When an O atom (bonded to 2 In and 1 Ga at 1.82 to 2.10 Å) in amorphous In-Ga-Zn-O (In:Ga:Zn = 1:3:2) (non-defective cell, melt-quench realization 1) is calculated with r2SCAN (remark: such values missed their lab check; a learned potential made the glass), the NQCC C_Q for ¹⁷O is 5.35 MHz and the electric field gradient asymmetry parameter is 0.17.
We ran LAK on r2SCAN geometries on an O atom (bonded to 2 In and 2 Zn; 3.97 Å from the defect) at interstitial H (charge +1; as a hydroxyl; nearest metals Ga at 2.4 Å, In at 2.7 Å, Ga at 2.8 Å, In at 2.8 Å and In at 2.8 Å) in amorphous In-Ga-Zn oxide (In:Ga:Zn = 4:2:3) (remark: such values missed their lab check; a learned potential made the glass) and found that its NQCC C_Q for ¹⁷O is 2.50 MHz.
When an O atom (bonded to 3 Ga; 3.11 Å from the defect) at interstitial H (charge -1; as a hydroxyl; nearest metals Ga at 2.4 Å, Ga at 2.4 Å, Ga at 2.8 Å, Ga at 3.0 Å and Ga at 3.3 Å) in amorphous Ga2O3 is calculated with HSE06 on r2SCAN geometries (remark: such values missed their lab check; a learned potential made the glass; metals trap two of the electrons, and in HSE06 such forms are almost never as stable as charge +1; includes a lasting rearrangement of the glass), the NQCC C_Q for ¹⁷O is 5.22 MHz.
When an O atom (bonded to 2 In and 1 Zn at 1.92 to 2.04 Å) in amorphous In-Ga-Zn-O (In:Ga:Zn = 4:1:1) (non-defective cell, melt-quench realization 2) is calculated with HSE06 on r2SCAN geometries (remark: such values missed their lab check; a learned potential made the glass), the NQCC C_Q for ¹⁷O is 5.20 MHz.
When an O atom (bonded to 3 Ga; 3.55 Å from the defect) at interstitial H (charge +1; as a hydroxyl; nearest metals Ga at 2.4 Å, Ga at 2.5 Å, In at 2.7 Å, Ga at 2.8 Å and Ga at 3.0 Å) in amorphous In-Ga mixed oxide with a molar In-to-Ga ratio of 1:5 is calculated with r2SCAN (remark: such values missed their lab check; a learned potential made the glass), the NQCC C_Q for ¹⁷O is 4.91 MHz and the electric field gradient asymmetry parameter is 0.45.
We ran r2SCAN on an O atom (bonded to 2 In and 1 Ga at 1.85 to 2.20 Å) in amorphous InGaZnO4 of low density (5.24 g/cm³) (defect-free, quenched sample 2) (remark: such values missed their lab check; a learned potential made the glass) and found that its NQCC C_Q for ¹⁷O is 5.02 MHz and its electric field gradient asymmetry parameter is 0.60.
We ran LAK on r2SCAN geometries on an O atom (bonded to 3 In and 1 Zn at 2.01 to 2.34 Å) in amorphous In-Ga-Zn-O (In:Ga:Zn = 3:1:2) (non-defective cell, melt-quench realization 1) (remark: such values missed their lab check; a learned potential made the glass) and found that its NQCC C_Q for ¹⁷O is 2.80 MHz.
We ran r2SCAN on an O atom (bonded to 2 In and 1 Ga; 2.62 Å from the defect) at interstitial H (charge -1; as H on metal; nearest metals In at 1.8 Å, In at 2.0 Å, Ga at 2.8 Å, In at 3.0 Å and In at 3.6 Å) in amorphous In-Ga oxide (In:Ga = 1:2) (remark: such values missed their lab check; a learned potential made the glass; usually not the lowest form at this charge; includes a lasting rearrangement of the glass) and found that its NQCC C_Q for ¹⁷O is 4.49 MHz and its electric field gradient asymmetry parameter is 0.61.
When an O atom (bonded to 3 In; 3.01 Å from the defect) at an O vacancy holding one H (charge -1; as H on metal; the missing O was bonded to 3 In; nearest metals In at 1.9 Å, In at 2.0 Å, In at 2.4 Å, In at 2.7 Å and Zn at 4.0 Å) in amorphous In-Zn mixed oxide with a molar In-to-Zn ratio of 5:1 is calculated with r2SCAN (remark: such values missed their lab check; a learned potential made the glass; the structure isn't a minimum in HSE06; it may ionize in a larger cell; metals trap two of the electrons, and in HSE06 such forms are almost never as stable as charge +1), the NQCC C_Q for ¹⁷O is 4.29 MHz and the electric field gradient asymmetry parameter is 0.22.
We ran HSE06 on r2SCAN geometries on an O atom (bonded to 3 In; 2.53 Å from the defect) at interstitial H (charge -1; as H on metal; nearest metals In at 1.9 Å, In at 2.2 Å, In at 2.5 Å, In at 3.4 Å and In at 3.6 Å) in amorphous In-Ga-Zn-O (In:Ga:Zn = 10:1:1) (remark: such values missed their lab check; a learned potential made the glass; usually not the lowest form at this charge; includes a lasting rearrangement of the glass) and found that its NQCC C_Q for ¹⁷O is 5.79 MHz.
We ran HSE06 on r2SCAN geometries on an O atom (bonded to 2 Ga and 1 Zn; 3.38 Å from the defect) at an O vacancy holding one H (charge +1; as H on metal; the missing O was bonded to 1 Ga and 3 Zn; nearest metals Zn at 1.5 Å, Zn at 2.1 Å, Zn at 2.1 Å, Ga at 2.4 Å and Zn at 3.4 Å) in amorphous Ga-Zn mixed oxide with a molar Ga-to-Zn ratio of 1:5 (remark: such values missed their lab check; a learned potential made the glass) and found that its NQCC C_Q for ¹⁷O is 4.16 MHz.
We ran LAK on r2SCAN geometries on an O atom (bonded to 2 In, 1 Ga and 1 Zn; 3.12 Å from the defect) at an O vacancy holding two H (charge 0; as two H on metals; the missing O was bonded to 3 In and 1 Zn; nearest metals In at 1.9 Å, In at 2.5 Å, In at 2.5 Å, Zn at 2.6 Å and In at 3.6 Å) in amorphous In-Ga-Zn-O (In:Ga:Zn = 5:1:3) (remark: such values missed their lab check; a learned potential made the glass; the sign means little, as η is near 1) and found that its NQCC C_Q for ¹⁷O is -1.28 MHz.
When an O atom (bonded to 4 In; 3.36 Å from the defect) at interstitial H (charge -1; as a hydroxyl; nearest metals In at 2.2 Å, In at 2.4 Å, In at 2.5 Å, In at 3.0 Å and In at 3.4 Å) in In$_{2}$O$_{3}$ in the amorphous phase is calculated with r2SCAN (remark: such values missed their lab check; a learned potential made the glass; it may ionize in a larger cell; metals trap two of the electrons, and in HSE06 such forms are almost never as stable as charge +1), the NQCC C_Q for ¹⁷O is -2.39 MHz and the electric field gradient asymmetry parameter is 0.17.
When an O atom (bonded to 2 In, 1 Ga and 1 Zn; 3.39 Å from the defect) at interstitial H (charge -1; as H on metal; nearest metals Ga at 1.6 Å, Ga at 2.1 Å, Ga at 3.1 Å, In at 3.2 Å and In at 3.2 Å) in amorphous In-Ga-Zn oxide (In:Ga:Zn = 3:1:1) is calculated with HSE06 on r2SCAN geometries (remark: such values missed their lab check; a learned potential made the glass; usually not the lowest form at this charge), the NQCC C_Q for ¹⁷O is 2.15 MHz.
We ran LAK on r2SCAN geometries on an O atom (bonded to 1 In and 3 Zn; 3.71 Å from the defect) at an O vacancy holding one H (charge -1; as H on metal; the missing O was bonded to 1 In, 1 Ga and 2 Zn; nearest metals Zn at 2.0 Å, Ga at 2.0 Å, In at 2.1 Å, Zn at 2.3 Å and Zn at 3.4 Å) in amorphous In-Ga-Zn-O (In:Ga:Zn = 1:1:2) (remark: such values missed their lab check; a learned potential made the glass; it may ionize in a larger cell; metals trap two of the electrons, and in HSE06 such forms are almost never as stable as charge +1; the sign means little, as η is near 1) and found that its NQCC C_Q for ¹⁷O is -2.03 MHz.
We ran LAK on r2SCAN geometries on an O atom (neighbours Ga at 1.86 Å (which has 4 O), Zn at 2.03 Å (3 O), In at 2.15 Å (6 O), Zn at 2.45 Å (5 O); 3.5 Å from the defect) at an O vacancy holding one H (charge -1; as H on metal; the missing O was bonded to 2 In and 2 Zn; nearest metals Zn at 1.8 Å, In at 2.0 Å, Zn at 2.3 Å, In at 2.7 Å and In at 3.7 Å) in amorphous In-Ga-Zn-O (In:Ga:Zn = 5:1:6) (remark: such values missed their lab check; a learned potential made the glass; it may ionize in a larger cell; metals trap two of the electrons, and in HSE06 such forms are almost never as stable as charge +1) and found that its NQCC C_Q for ¹⁷O is 4.01 MHz and its electric field gradient asymmetry parameter is 0.75.
We ran HSE06 on r2SCAN geometries on an O atom (bonded to 2 In and 1 Ga at 1.85 to 2.12 Å) in amorphous In-Ga mixed oxide with a molar In-to-Ga ratio of 2:1 (non-defective cell, melt-quench realization 1) (remark: such values missed their lab check; a learned potential made the glass) and found that its NQCC C_Q for ¹⁷O is 5.19 MHz.
We ran r2SCAN on an O atom (bonded to 4 Zn; 3.01 Å from the defect) at an O vacancy holding one H (charge -1; as H on metal; the missing O was bonded to 4 Zn; nearest metals Zn at 1.6 Å, Zn at 1.8 Å, Zn at 1.9 Å, Zn at 2.1 Å and Zn at 2.9 Å) in amorphous Ga-Zn oxide (Ga:Zn = 1:2) (remark: such values missed their lab check; a learned potential made the glass; it may ionize in a larger cell; metals trap two of the electrons, and in HSE06 such forms are almost never as stable as charge +1) and found that its NQCC C_Q for ¹⁷O is -2.53 MHz and its electric field gradient asymmetry parameter is 0.45.
When an O atom (neighbours Zn at 1.93 Å (which has 4 O), Zn at 1.95 Å (4 O), Zn at 2.01 Å (5 O), In at 2.45 Å (4 O); 3.71 Å from the defect) at an O vacancy holding one H (charge -1; as H on metal; the missing O was bonded to 1 In, 1 Ga and 2 Zn; nearest metals Ga at 1.9 Å, Zn at 2.0 Å, Zn at 2.3 Å, In at 2.9 Å and Zn at 3.5 Å) in amorphous In-Ga-Zn-O (In:Ga:Zn = 1:3:6) is calculated with HSE06 on r2SCAN geometries (remark: such values missed their lab check; a learned potential made the glass; it may ionize in a larger cell; metals trap two of the electrons, and in HSE06 such forms are almost never as stable as charge +1), the NQCC C_Q for ¹⁷O is -2.93 MHz and the electric field gradient asymmetry parameter is 0.54.
When an O atom (bonded to 2 In and 1 Ga; 3.60 Å from the defect) at interstitial H (charge -1; as a hydroxyl; nearest metals Ga at 2.3 Å, In at 2.6 Å, In at 2.7 Å, Ga at 2.7 Å and In at 2.9 Å) in amorphous In-Ga-Zn-O (In:Ga:Zn = 2:2:1) is calculated with HSE06 on r2SCAN geometries (remark: such values missed their lab check; a learned potential made the glass; the structure isn't a minimum in HSE06; metals trap two of the electrons, and in HSE06 such forms are almost never as stable as charge +1; the sign means little, as η is near 1), the NQCC C_Q for ¹⁷O is 2.97 MHz.
We ran HSE06 on r2SCAN geometries on an O atom (neighbours Zn at 1.95 Å (which has 4 O), Zn at 2.03 Å (4 O), Zn at 2.07 Å (4 O), In at 2.14 Å (4 O); 2.54 Å from the defect) at an O vacancy holding one H (charge +1; as H on metal; the missing O was bonded to 1 In and 4 Zn; nearest metals Zn at 1.8 Å, Zn at 2.2 Å, In at 2.2 Å, Zn at 2.6 Å and Zn at 2.7 Å) in amorphous In-Zn mixed oxide with a molar In-to-Zn ratio of 1:5 (remark: such values missed their lab check; a learned potential made the glass; the sign means little, as η is near 1) and found that its NQCC C_Q for ¹⁷O is 1.32 MHz and its electric field gradient asymmetry parameter is 0.82.
We ran HSE06 on r2SCAN geometries on an O atom (bonded to 1 In and 2 Ga; to 2 In and 2 Ga without the defect; 3.69 Å from the defect) at an O vacancy (charge 0; the missing O was bonded to 2 In and 1 Ga; nearest metals In at 1.7 Å, In at 1.8 Å, Ga at 2.4 Å, In at 3.0 Å and Ga at 3.4 Å) in amorphous In-Ga-Zn oxide (In:Ga:Zn = 3:2:1) (remark: such values missed their lab check; a learned potential made the glass) and found that its NQCC C_Q for ¹⁷O is 4.80 MHz.
We ran LAK on r2SCAN geometries on an O atom (bonded to 1 Ga and 3 Zn; 3.00 Å from the defect) at an O vacancy holding one H (charge -1; as H on metal; the missing O was bonded to 2 Ga and 1 Zn; nearest metals Ga at 1.8 Å, Zn at 1.9 Å, Ga at 2.7 Å, Ga at 3.1 Å and Ga at 3.4 Å) in amorphous In-Ga-Zn-O (In:Ga:Zn = 1:1:4) (remark: such values missed their lab check; a learned potential made the glass; it may ionize in a larger cell; metals trap two of the electrons, and in HSE06 such forms are almost never as stable as charge +1) and found that its NQCC C_Q for ¹⁷O is -2.30 MHz.
We ran HSE06 on r2SCAN geometries on an O atom (bonded to 2 In and 2 Zn; 2.90 Å from the defect) at interstitial H (charge +1; as a hydroxyl; nearest metals Zn at 2.3 Å, In at 2.3 Å, Zn at 2.4 Å, Ga at 2.7 Å and Zn at 3.0 Å) in amorphous In-Ga-Zn-O (In:Ga:Zn = 2:1:3) (remark: such values missed their lab check; a learned potential made the glass) and found that its NQCC C_Q for ¹⁷O is 1.85 MHz.